Simulation summary

Calculations on Hf6Rh7Al16 (Fm-3m) with r2SCAN yield a Fermi-level density of states of 0.55 per eV per atom. Calculations on tetragonal Zn5Pt4Pd (P4/mmm, No. 123) with r2SCAN yield a σ_abs/V for a small spherical nanoparticle in water at λ = 400–700 nm of 21 μm²/μm³ and a σ_abs/V for a small spherical nanoparticle in water at λ = 700–1350 nm of 5.7 μm²/μm³. Calculations on orthorhombic Fe2ScBC (Cmcm, No. 63) with r2SCAN yield a ΔH_f of -0.35 eV atom⁻¹. With r2SCAN, we obtain for Ba2Ru2Si2C (C2/m) a bulk modulus B_0 of 64 GPa.